DFT-PBEsol gives Heusler NbNi₂Ga in #225 an electronic DOS in a window of about ±0.2 eV centered on the Fermi energy of 0.604 states/eV per atom, a mean Fermi velocity ⟨vF⟩ of 3.286 10⁵ m/s, a GH of 43.93 GPa, an aggregate Young's modulus Y (VRH) of 123.0 GPa, an elastic stiffness coefficient c11 of 224.4 GPa and an elastic stiffness coefficient c12 of 195.4 GPa.

DFT-PBEsol gives Y₄Se₃S in #221 a polycrystalline longitudinal sound velocity of 4.940 km s⁻¹, a transverse wave speed cT in a polycrystalline solid of 2.542 km s⁻¹ and a Debye temperature from elastic constants of 300.9 K.

WC predicts that K₂PdBr₄ in #123 (remark: doubtful) has a hole effective mass (harmonic mean over directions) of 3.436 m_0.

DFT-PBE predicts that rock-salt TiN in #225 (3 GPa) has an electronic DOS in a window of about ±0.2 eV centered on the Fermi energy of 0.420 states/eV per atom and a mean Fermi velocity ⟨vF⟩ of 7.065 10⁵ m/s.

DFT-PBEsol predicts that perovskite KVF3 in Pm-3m (remark: not the ground state; without LO-TO splitting) has a highest phonon wavenumber at q = 0 (without LO–TO splitting) of 469 cm^-1.

DFT-PBEsol gives wurtzite BP an electron effective mass m* of 0.34 m_0. As measured, BP (zincblende, F-43m) has an electron mass of 0.67 m_e (300 K).

PET-OMAD-S (machine-learned potential) gives BeO in #216 an average κL at 300 K of 389.5 W/m-K and an isotopically pure lattice thermal conductivity κ_pure at 300 K, averaged over x, y and z of 398.7 W/m-K. In experiments on BeO (P63mc), the thermal conductivity is 250 W/(m K) (substrate).

PET-MAD-S 1.6+D3(BJ) (machine-learned potential) gives B3N2As in I-4m2 (-3% uniaxial strain along [100]) a strain energy per atom of 8.995 meV per atom and a longitudinal stress in uniaxial tension (+) or compression (−) of -11.81 GPa.

MACE-MPA-0 (machine-learned potential) gives cristobalite-type BAsO₄ (+1% equibiaxial strain in (001)) a strain energy per atom of 0.472 meV per atom and an average in-plane normal stress (+ tensile, − compressive) of 0.610 GPa.

DFT-PBEsol predicts that CuPt in #187 has a ρλ product along [001] of 12.32 10⁻¹⁶ Ω m².

DFT-r2SCAN gives calcite CaCO₃ (20 GPa) an a-axis length of 4.951 Å, a cell parameter along the c axis of 14.58 Å, a volumetric mass density of 3.222 g/cc, a mean distance to the closest neighbouring atom of 1.466 Å, a minimum first-shell distance around Ca of 2.227 Å and a maximum distance from Ca to its first-shell neighbors of 2.227 Å. As measured, CaCO3 (calcite, R-3c) at ambient pressure has a = 4.99, c = 17 Å. As measured, CaCO3 (trigonal (marble), R-3c) at ambient pressure has a density of 2.71 g/cm³.

DFT-PBEsol predicts that Zr2CN in R-3m has a volumetric mass density of 7.047 g/cc, a mean distance to the closest neighbouring atom of 2.304 Å, an a-axis length of 3.263 Å, a cell parameter along the c axis of 15.98 Å and an average Zr-site bond length (6 nearest neighbors) of 2.307 Å.